Calculated properties

tetragonal ordered In₀.₅Al₀.₅P in P4̄m2, Pb on the Al site (Pb_Al) | DFT (r2SCAN) | number of unpaired electrons in the +1 charge state 0.0 | number of unpaired electrons in the 0 charge state 1 | number of unpaired electrons in the -1 charge state 0.0 | Pb local moment for q = 0 (PAW sphere) 0.10 μ_B